formula, functional, remark, E_a relative to separately adsorbed reactants [eV]
*MoO₂Cl₂ + *B → *MoO₂Cl + *BCl on Mo(321), optB88-vdW//rev-vdW-DF2, "the same calculation in rev-vdW-DF2 missed its lab check; only an estimate, as no saddle converged", 1.24
*CHCHCHCC + *O → *CCHCHCC + *OH on Ru(101̄1), rev-vdW-DF2, this method missed its lab check, 1.19